DFT results

NbZnGa (Amm2); r2SCAN meta-GGA; colour CIELAB (L*): 79; colour CIELAB (a*): -3; colour CIELAB (b*): 5; colour CIELAB (C*): 6
Li8CuN3 (C2/m); r²SCAN + spin-orbit coupling; valence spin splitting: 0.00 meV; valence spin splitting coefficient α: 0.00 eV Å; conduction spin splitting: 0.00 meV; conduction spin splitting coefficient α: 0.00 eV Å
K2TlLaBr6 (R3); r²SCAN+rVV10; electron density of states mass: 40 m_e; effective density of conduction states at 300 K: 6.2e+21 per cm³; distance to the next conduction band: 0.04 eV; hole mass: 2.6 m_e; hole density of states mass: 3.0 m_e; effective density of valence states at 300 K: 1.3e+20 per cm³
K2PrBr5 (Pnma); r²SCAN+rVV10; mean Bader basin volume (K): 21.1 Å³; mean Bader basin volume (Pr): 20.1 Å³; mean Bader basin volume (Br): 38.0 Å³
K3YSc2S6 (C2/m); HSE06 hybrid DFT; calculated least direct gap: 3.49 eV; calculated band gap with spin-orbit coupling: 2.95 eV
Ba12RhAu5 (C2/m); r²SCAN+rVV10; states at the Fermi level: 0.76 per eV per atom
C21H14N2O3 (P21); r²SCAN+rVV10 shifted to the HSE06 gap; refractive index at long wavelengths: 1.86; electronic permittivity: 3.45; refractive index at 589 nm: 1.94; birefringence at long wavelengths: 0.249; birefringence at 589 nm: 0.292; Abbe number: 12
La2Pd4Sb3P (P-4m2); r2SCAN meta-GGA; colour CIELAB (L*): 74; colour CIELAB (a*): -1; colour CIELAB (b*): 2; colour CIELAB (C*): 2